Simulation summary

compound  symmetry  case  functional  result  measured
CdZn$_{2}$O$_{3}$  P6$_{3}$mc  -  PET-MAD-S 1.6 (machine-learned potential)  mean lattice thermal conductivity at 300 K 13.63 W/(m K); lattice thermal conductivity across the c axis at 300 K 15.49 W/(m K); lattice thermal conductivity along the c axis at 300 K 9.907 W/(m K); mean lattice thermal conductivity at 300 K with a single isotope of each element 14.49 W/(m K)  -
Al$_{6}$As$_{5}$Sb  P-4m2  under 1 GPa pressure  PET-OMAD-S (machine-learned potential)  mean lattice thermal conductivity at 300 K 33.44 W/(m K); lattice thermal conductivity across the c axis at 300 K 37.44 W/(m K); lattice thermal conductivity along the c axis at 300 K 25.43 W/(m K); mean lattice thermal conductivity at 300 K with a single isotope of each element 33.66 W/(m K)  -
Na4SeS  P4/mmm  1 + 1 superlattice  PET-MAD-S 1.6+D3(BJ) (machine-learned potential)  mean lattice thermal conductivity at 300 K 5.134 W/(m K); lattice thermal conductivity across the c axis at 300 K 5.398 W/(m K); lattice thermal conductivity along the c axis at 300 K 4.607 W/(m K); mean lattice thermal conductivity at 300 K with a single isotope of each element 5.187 W/(m K)  -
BeCd$_{3}$Se$_{4}$  P-43m  -  r2SCAN meta-GGA  mean lattice thermal conductivity at 300 K 5.745 W/(m K); mean lattice thermal conductivity at 300 K with a single isotope of each element 5.929 W/(m K)  -
B$_{6}$O  R-3m  under 2 GPa pressure  PET-MAD-S 1.6 (machine-learned potential)  mean lattice thermal conductivity at 300 K 146.6 W/(m K); lattice thermal conductivity across the c axis at 300 K 159.9 W/(m K); lattice thermal conductivity along the c axis at 300 K 120.2 W/(m K); mean lattice thermal conductivity at 300 K with a single isotope of each element 167.1 W/(m K)  -
ordered Mg$_{0.5}$Zn$_{0.5}$O  P3m1  superlattice, 1/1 stacking  GGA-PBEsol  mean lattice thermal conductivity at 300 K 42.03 W/(m K); lattice thermal conductivity across the c axis at 300 K 46.52 W/(m K); lattice thermal conductivity along the c axis at 300 K 33.05 W/(m K); mean lattice thermal conductivity at 300 K with a single isotope of each element 45.70 W/(m K)  -
Al$_{2}$BP$_{2}$As  P3m1  -0.5% isotropic strain within the (10-10) plane  PET-MAD-S 1.6+D3(BJ) (machine-learned potential)  mean lattice thermal conductivity at 300 K 61.52 W/(m K); lattice thermal conductivity across the c axis at 300 K 65.88 W/(m K); lattice thermal conductivity along the c axis at 300 K 52.80 W/(m K); mean lattice thermal conductivity at 300 K with a single isotope of each element 61.94 W/(m K)  -
Ta$_{2}$O$_{5}$  Pmmn  -2% isotropic strain within the (001) plane  PET-OMat-S (machine-learned potential)  mean lattice thermal conductivity at 300 K 8.193 W/(m K); mean lattice thermal conductivity at 300 K with a single isotope of each element 8.199 W/(m K)  Ta2O5 (phase not stated): thermal conductivity 0.12 W/(m K) (cross-plane, 0.5-2.0 um sputtered film on silicon)
In$_{2}$AlN$_{3}$  P-3m1  under 3 GPa pressure  PET-OMat-S (machine-learned potential)  mean lattice thermal conductivity at 300 K 6.352 W/(m K); lattice thermal conductivity across the c axis at 300 K 6.115 W/(m K); lattice thermal conductivity along the c axis at 300 K 6.825 W/(m K); mean lattice thermal conductivity at 300 K with a single isotope of each element 6.355 W/(m K)  -
CaPtO3  Cmcm  -  PET-MAD-S 1.6 (machine-learned potential)  mean lattice thermal conductivity at 300 K 29.49 W/(m K); mean lattice thermal conductivity at 300 K with a single isotope of each element 30.03 W/(m K)  -
TiGe3O8  P2/m  -  PET-MAD-S 1.6 (machine-learned potential)  mean lattice thermal conductivity at 300 K 21.32 W/(m K); mean lattice thermal conductivity at 300 K with a single isotope of each element 21.89 W/(m K)  -
B$_{2}$PSb  P-4m2  -  PET-MAD-S 1.6 (machine-learned potential)  mean lattice thermal conductivity at 300 K 193.3 W/(m K); lattice thermal conductivity across the c axis at 300 K 209.7 W/(m K); lattice thermal conductivity along the c axis at 300 K 160.4 W/(m K); mean lattice thermal conductivity at 300 K with a single isotope of each element 256.1 W/(m K)  -